MACE-MPA-0 (machine-learned potential) gives a neutral N interstitial in CaNiRuGe2 (I-4m2) (25-atom cell, from the pure elements) an E_form of 0.73 eV. DFT-LDA predicts that a (0001)-oriented Ag2 Al2 Ga4 Mg3 surface (No. 164) (12.2 Å film) has a theoretical band gap of 0.00 eV.